Computed values

When the Al–F complex (Al<sub>Zr</sub>–F<sub>i</sub>) in baddeleyite (ZrO<sub>2</sub>) (charge state -2, at the O site coordinated by 3 Zr at 2.05–2.16 Å) is calculated with r²SCAN (remark: such values missed their lab check, which had only other elements), the Zr 3d E<sub>B</sub>(defective) − E<sub>B</sub>(pristine) in the initial-state picture for an atom 2.0 Å from the defect centre is -0.16 eV, the Zr 3d E<sub>B</sub>(defective) − E<sub>B</sub>(pristine) in the initial-state picture for an atom 2.1 Å from the defect centre is -0.26 eV, the Zr 3d E<sub>B</sub>(defective) − E<sub>B</sub>(pristine) in the initial-state picture for an atom 3.4 Å from the defect centre is -0.05 eV and the Zr 3d E<sub>B</sub>(defective) − E<sub>B</sub>(pristine) in the initial-state picture for an atom 3.9 Å from the defect centre is -0.27 eV.